Calculated properties

thermal ALD of HfSi on Si-terminated HfSi(210) (axes b < c < a) from Hf(CH3)2Cp2, then Si2H6, doses: 10 Pa for 2 s then 100 Pa for 10 s, with 5 s purges | a mean-field microkinetic model on rev-vdW-DF2 (worse than guessing on published processes) (remark: this model missed its lab check; the model has no sink for the precursor's carbon, so any that stays limits growth; no growth of HfSi, with solid SiC favoured; that may be false, as this functional puts deposition too far uphill) | net Hf GPC at 400 °C: 0.00 atoms/nm² | net Si GPC at 400 °C: 0.00 atoms/nm²
thermal ALD of HfN on Hf/N-terminated HfN(100) using HfCl4 and then (CH3)3CNH2, doses: 10 Pa for 2 s then 100 Pa for 10 s, with 5 s purges | a mean-field microkinetic model on rev-vdW-DF2 (worse than guessing on published processes) (remark: this model missed its lab check; the model lacks some of a nitride's states, so a lack of growth may be false; no growth of HfN; that may be false, as this functional puts deposition too far uphill) | net Hf GPC at 400 °C: 0.00 atoms/nm² | net N GPC at 400 °C: 0.00 atoms/nm²